Computed values

Within HSE06+D3(BJ), a neutral missing Br atom (VBr) in SbSBr (C2/m) (pure-element reservoirs, 36-atom supercell) (remark: doubtful: it includes the strain energy of another functional's geometry) is found to have a defect formation energy of 2.85 eV.